MACE-MPA-0 (machine-learned potential) run on rhombohedral HgCdSTe in R3m, external pressure of 1.5 GPa finished: softest optical mode frequency at q = 0 (negative if unstable) = 20.54 cm-1
MACE-MPA-0 (machine-learned potential) run on rhombohedral Al2AsSb in R3m, (0001) plane strained biaxially by +0.75% finished: softest optical mode frequency at q = 0 (negative if unstable) = 60.10 cm-1
MACE-MPA-0 (machine-learned potential) run on TaCrH in Amm2 finished: softest optical mode frequency at q = 0 (negative if unstable) = 171.0 cm-1
MACE-MPA-0 (machine-learned potential) run on monoclinic GaScYN3 in Pm finished: softest optical mode frequency at q = 0 (negative if unstable) = 79.16 cm-1
MACE-MPA-0 (machine-learned potential) run on CsCl-type OsHf, (111) plane strained biaxially by +2% finished: softest optical mode frequency at q = 0 (negative if unstable) = 120.7 cm-1
MACE-MPA-0 (machine-learned potential) run on monoclinic AlGa2InO6 in Cm finished: softest optical mode frequency at q = 0 (negative if unstable) = 86.68 cm-1
PET-MAD-S 1.6 (machine-learned potential) run on monoclinic Ga7P6As in Cm finished: softest optical mode frequency at q = 0 (negative if unstable) = 73.27 cm-1
PET-OMat-S+D3(BJ) (machine-learned potential) run on trigonal GaInSb2 in P3m1 finished: softest optical mode frequency at q = 0 (negative if unstable) = 21.28 cm-1
LDA run on WC-type NbN in P-6m2 finished: softest optical mode frequency at q = 0 (negative if unstable) = 540.8 cm-1
rSCAN run on tetragonal SrC2 in I4/mmm finished: softest optical mode frequency at q = 0 (negative if unstable) = 197.9 cm-1
PBE run on L12 SnPt3, external pressure of 7.5 GPa finished: softest optical mode frequency at q = 0 (negative if unstable) = 94.12 cm-1
PET-MAD-S 1.6 (machine-learned potential) run on monoclinic Pt3IrSi4 in Pm finished: softest optical mode frequency at q = 0 (negative if unstable) = 35.18 cm-1
PBEsol run on tetragonal B3InP4 in P-4m2 finished: softest optical mode frequency at q = 0 (negative if unstable) = 67.72 cm-1
SevenNet-l3i5 (machine-learned potential) run on hexagonal Zn2AgAuNa2 in P-6m2 (remark: doubtful: it relaxed to a cell whose proportions differ from the given one's by over 8%) finished: softest optical mode frequency at q = 0 (negative if unstable) = 47.26 cm-1
PET-MAD-S 1.6 (machine-learned potential) run on tetragonal PbLiN in P42/mmc, external pressure of 3 GPa finished: softest optical mode frequency at q = 0 (negative if unstable) = -170.6 cm-1
LAK run on ScAlN2 in P4/mmm finished: softest optical mode frequency at q = 0 (negative if unstable) = 127.1 cm-1